{"formula": "AuCu2Zn", "sg": "I4/mmm", "xc": "PBEsol", "elastic constant C13 [GPa]": 141.4, "elastic constant C33 [GPa]": 181.8, "elastic constant C44 [GPa]": 58.16, "Poisson's ratio (Hill average)": 0.386, "longitudinal speed of sound in a polycrystal [km/s]": 4.125, "transverse speed of sound in a polycrystal [km/s]": 1.777}
{"formula": "Cu4MnTe4", "sg": "I-42m, No. 121", "xc": "PBEsol", "elastic constant C13 [GPa]": 52.33, "elastic constant C33 [GPa]": 90.73, "elastic constant C44 [GPa]": 26.49, "largest spin moment on one atom [μB]": 3.516, "Poisson's ratio (Hill average)": 0.344, "longitudinal speed of sound in a polycrystal [km/s]": 3.672}
{"formula": "Ge2Sb4Se3Te5", "sg": "R3m", "xc": "r2SCAN+rVV10", "elastic constant C13 [GPa]": 21.10, "elastic constant C33 [GPa]": 37.44, "elastic constant C44 [GPa]": 23.37, "Poisson's ratio (Hill average)": 0.246}
{"formula": "CoNiCu", "sg": "P4mm, No. 99", "xc": "r2SCAN", "elastic constant C13 [GPa]": 145.0, "elastic constant C33 [GPa]": 258.3, "elastic constant C44 [GPa]": 118.2, "largest spin moment on one atom [μB]": 1.976, "Poisson's ratio (Hill average)": 0.381, "longitudinal speed of sound in a polycrystal [km/s]": 5.301}
{"formula": "VNiGa2", "sg": "P4/mmm, No. 123", "xc": "PBEsol", "elastic constant C13 [GPa]": 156.1, "elastic constant C33 [GPa]": 201.8, "elastic constant C44 [GPa]": 110.4, "Poisson's ratio (Hill average)": 0.330, "longitudinal speed of sound in a polycrystal [km/s]": 5.693, "transverse speed of sound in a polycrystal [km/s]": 2.871}
{"formula": "FeCo4", "sg": "P-3m1, No. 164", "xc": "PBEsol", "elastic constant C13 [GPa]": 101.1, "elastic constant C33 [GPa]": 395.8, "elastic constant C44 [GPa]": 63.46, "largest spin moment on one atom [μB]": 2.197, "Poisson's ratio (Hill average)": 0.326, "longitudinal speed of sound in a polycrystal [km/s]": 5.902}
{"formula": "Cr3Al4", "sg": "I4/mmm, No. 139", "xc": "PBEsol", "elastic constant C13 [GPa]": 109.3, "elastic constant C33 [GPa]": 191.2, "elastic constant C44 [GPa]": 142.5, "largest spin moment on one atom [μB]": 1.837, "Poisson's ratio (Hill average)": 0.230, "longitudinal speed of sound in a polycrystal [km/s]": 7.681}
{"formula": "In2ZrF6", "sg": "P-3m1", "xc": "rVV10", "elastic constant C13 [GPa]": 13.05, "elastic constant C33 [GPa]": 29.62, "elastic constant C44 [GPa]": 16.44, "Poisson's ratio (Hill average)": 0.325}
{"formula": "MnPt7Ge2", "sg": "I4/mmm, No. 139", "xc": "PBEsol", "elastic constant C13 [GPa]": 192.5, "elastic constant C33 [GPa]": 235.6, "elastic constant C44 [GPa]": 75.35, "largest spin moment on one atom [μB]": 3.842, "Poisson's ratio (Hill average)": 0.369, "longitudinal speed of sound in a polycrystal [km/s]": 4.245}
{"formula": "Hf3Mn2Fe", "sg": "P4/mmm, No. 123", "xc": "PBEsol", "elastic constant C13 [GPa]": 101.1, "elastic constant C33 [GPa]": 315.8, "elastic constant C44 [GPa]": 61.57, "largest spin moment on one atom [μB]": 0.775, "Poisson's ratio (Hill average)": 0.308, "longitudinal speed of sound in a polycrystal [km/s]": 4.637}
{"formula": "Zn5SSe2Te2", "sg": "I-4m2, No. 119", "xc": "PBEsol", "elastic constant C13 [GPa]": 48.82, "elastic constant C33 [GPa]": 80.10, "elastic constant C44 [GPa]": 36.16, "Poisson's ratio (Hill average)": 0.305, "longitudinal speed of sound in a polycrystal [km/s]": 4.239, "transverse speed of sound in a polycrystal [km/s]": 2.247}
{"formula": "Sn2PtS3Se3", "sg": "P3m1, No. 156", "xc": "BEEF-vdW", "elastic constant C13 [GPa]": 6.06, "elastic constant C33 [GPa]": 12.82, "elastic constant C44 [GPa]": 3.41, "Poisson's ratio (Hill average)": 0.243}